Simulation summary

AM05+SOC gives L12 Ni₃Pd a density of states N(E) averaged over approximately E_F ± 0.2 eV of 1.733 states/eV per atom, a maximum local spin moment of 0.712 μB and a largest single-atom μ_orb (magnitude) of 0.060 μB.

DFT (PBEsol) gives tetragonal Ca₂RhAuN (P4/mmm, no. 123) a density of states N(E) averaged over approximately E_F ± 0.2 eV of 0.381 states/eV per atom, a VRH shear modulus G of 46.93 GPa, an E_VRH of 119.9 GPa, an elastic stiffness constant C11 of 137.0 GPa, an elastic stiffness constant C12 of 28.51 GPa and an elastic stiffness constant C13 of 50.42 GPa.

optB86b-vdW gives trigonal Ga₄N₃As (P3m1, no. 156) a density of states N(E) averaged over approximately E_F ± 0.2 eV of 0.142 states/eV per atom.

HSE06 hybrid DFT gives TaTiSi (Fmmm) (on the lattice of HfTiSi) a density of states N(E) averaged over approximately E_F ± 0.2 eV of 0.547 states/eV per atom.

DFT (PBEsol) gives tetragonal BaCu₂Sb₂ (P4/nmm, no. 129) a density of states N(E) averaged over approximately E_F ± 0.2 eV of 0.351 states/eV per atom.

HSE03 predicts that cubic Zr₃GaC (Pm3̄m, no. 221) has a density of states N(E) averaged over approximately E_F ± 0.2 eV of 0.389 states/eV per atom, a VRH shear modulus G of 85.00 GPa, an E_VRH of 213.6 GPa, an elastic stiffness constant C11 of 303.8 GPa, an elastic stiffness constant C12 of 67.65 GPa and an elastic stiffness constant C44 of 68.05 GPa.

DFT (PBEsol) gives monoclinic Ti₂TaVC₂ (Cm, no. 8) a density of states N(E) averaged over approximately E_F ± 0.2 eV of 0.738 states/eV per atom, a VRH shear modulus G of 46.10 GPa, an E_VRH of 127.8 GPa, an orientationally averaged unscreened plasma frequency of 3.477 eV, a ρ_0λ averaged over transport directions of 13.00 10⁻¹⁶ Ω m² and a Poisson's ratio ν_H in the Hill approximation of 0.386.

DFT (PBEsol) predicts that tetragonal YNi₂Cu₄ (I4/mmm, no. 139) has a density of states N(E) averaged over approximately E_F ± 0.2 eV of 0.511 states/eV per atom, a VRH shear modulus G of 53.78 GPa, an E_VRH of 143.8 GPa, an elastic stiffness constant C11 of 202.7 GPa, an elastic stiffness constant C12 of 147.3 GPa and an elastic stiffness constant C13 of 88.26 GPa.

r²SCAN+rVV10 predicts that orthorhombic TiZnNi₆ (Cmmm, no. 65) has a density of states N(E) averaged over approximately E_F ± 0.2 eV of 1.212 states/eV per atom.

HSE06 hybrid DFT gives orthorhombic CaYCu₂Ga₄ (Amm2, no. 38) a density of states N(E) averaged over approximately E_F ± 0.2 eV of 0.235 states/eV per atom.

r2SCAN meta-GGA gives trigonal CaAl₂Ge₂ (P3̄m1, no. 164) (at the lattice parameters of YAl₂Ge₂) a density of states N(E) averaged over approximately E_F ± 0.2 eV of 0.132 states/eV per atom.

SCAN gives orthorhombic ReFeB₂ (Amm2, no. 38) (at the lattice parameters of MnFeB₂) a density of states N(E) averaged over approximately E_F ± 0.2 eV of 0.426 states/eV per atom, an average band velocity magnitude at E_F of 4.389 10⁵ m/s, a near-E_F spin polarization of -41.33 % and a maximum local spin moment of 1.848 μB.

DFT (PBEsol) predicts that orthorhombic ZrTi₃ (Cmcm, no. 63) has a density of states N(E) averaged over approximately E_F ± 0.2 eV of 1.214 states/eV per atom.

LAK gives MgScNi4 (F-43m) a density of states N(E) averaged over approximately E_F ± 0.2 eV of 0.726 states/eV per atom.

DFT (PBEsol) predicts that fcc metallic silver (+1.6% uniaxial deformation along [111], cell otherwise fixed) has a density of states N(E) averaged over approximately E_F ± 0.2 eV of 0.265 states/eV per atom, an average band velocity magnitude at E_F of 14.12 10⁵ m/s, an orientationally averaged unscreened plasma frequency of 9.125 eV, an unscreened plasma energy in the basal plane of 9.141 eV, an unscreened plasma frequency along c of 9.094 eV and a ρ_0λ averaged over transport directions of 8.463 10⁻¹⁶ Ω m². Experiment gives unstrained Ag (Fm-3m) a plasma energy of 9.1 eV (300 K, infrared Drude fit), a plasma energy of 8.88 eV (Drude fit to reflectance) and a plasma energy of 9.2 eV (Drude fit with constant interband permittivity).

rev-vdW-DF2 gives orthorhombic RuMo₃CN (Imm2, no. 44) (at the lattice parameters of TiMo₃CN) a density of states N(E) averaged over approximately E_F ± 0.2 eV of 0.569 states/eV per atom.

r²SCAN+D3(BJ) predicts that L21 NbRu₂Al (biaxially strained by +0.5% in the (001) plane) has a density of states N(E) averaged over approximately E_F ± 0.2 eV of 0.047 states/eV per atom, a total energy per atom referenced to zero strain of 1.113 meV atom⁻¹ and a ⟨σ_∥⟩ (tension positive) of 2.472 GPa.

HSE06 hybrid DFT gives Hf5Cd (P4/mmm) (+1% uniaxial strain along [100]) a density of states N(E) averaged over approximately E_F ± 0.2 eV of 0.827 states/eV per atom, a total energy per atom referenced to zero strain of 1.135 meV atom⁻¹ and a uniaxial stress (tension positive) of 1.432 GPa.

BLYP predicts that InGa2Zn (R-3m) has a density of states N(E) averaged over approximately E_F ± 0.2 eV of 0.372 states/eV per atom and an average band velocity magnitude at E_F of 12.88 10⁵ m/s.

r²SCAN+rVV10 predicts that monoclinic VSn₂Se₄Te₂ (C2/m, no. 12) (at the lattice parameters of VPt₂Se₄Te₂) has a density of states N(E) averaged over approximately E_F ± 0.2 eV of 0.505 states/eV per atom, a near-E_F spin polarization of 34.61 % and a maximum local spin moment of 1.855 μB.

DFT-LDA predicts that Ir7In (Fm-3m) (remark: doubtful) has a density of states N(E) averaged over approximately E_F ± 0.2 eV of 0.776 states/eV per atom.

HSE06 hybrid DFT gives orthorhombic NiCuAl (Cmcm, no. 63) (biaxially strained by +1.2% in the (010) plane) a density of states N(E) averaged over approximately E_F ± 0.2 eV of 0.216 states/eV per atom, a total energy per atom referenced to zero strain of 2.926 meV atom⁻¹ and a ⟨σ_∥⟩ (tension positive) of 3.294 GPa.

HSE06 hybrid DFT gives Ag2Sn (Cmcm) a density of states N(E) averaged over approximately E_F ± 0.2 eV of 0.227 states/eV per atom.

PBEsol+SOC predicts that NdNi4Ag (F-43m) has a density of states N(E) averaged over approximately E_F ± 0.2 eV of 2.363 states/eV per atom, a maximum local spin moment of 2.794 μB and a largest single-atom μ_orb (magnitude) of 2.904 μB.